DFT results

cubic SiC (space group F-43m, no. 216), Na_i at the core of the undissociated screw dislocation, Burgers vector 1/2⟨110⟩, line along ⟨110⟩, core structure: glide set, reconstructed with a double period, one defect per 12.3 Å of line; DFT (r2SCAN); Na nearest-neighbour distance at the dislocation core (q = +1): 2.16 angstrom; net atomic charge of Na at the dislocation core from Löwdin population analysis, charge state +1: 0.80 e; distance of the lowest-energy site from the dislocation core centre, charge state +1: 1.0 angstrom; Voronoi excess volume, before segregation, of its most favourable core site at charge +1: 5.2 %